Computed values

amorphous InGaZnO4 with 6.9 OH per nm², reaction Mo(CO)6 → Mo(CO)5* + CO, 1.16 nm² cell; r2SCAN+rVV10 (remark: one patch of a glass that a learned potential made; the slab has a lower form); transition-state Bader charge of the reacting O atom -1.25 e; transition-state Bader charge of the reacting Mo atom 1.48 e; transition-state Bader charge of the reacting C atom 1.09 e